orthorhombic Be2Cd2STe3 (space group Pmm2, no. 25); PBEsol; lowest optical-branch frequency at the BZ center (negative for an imaginary mode) 27.95 1/cm
rhombohedral Ga2In2N3Sb (space group R3m, no. 160), at p = 16 GPa; r2SCAN (remark: doubtful: the cell may not be fully relaxed); lowest optical-branch frequency at the BZ center (negative for an imaginary mode) 26.37 1/cm
tetragonal As4Ga5P (space group I-4m2, no. 119); GFN1-xTB (tight binding); lowest optical-branch frequency at the BZ center (negative for an imaginary mode) 51.50 1/cm
rhombohedral BaI6K2Sn (space group R3, no. 146); MACE-MPA-0 (machine-learned potential); lowest optical-branch frequency at the BZ center (negative for an imaginary mode) 28.84 1/cm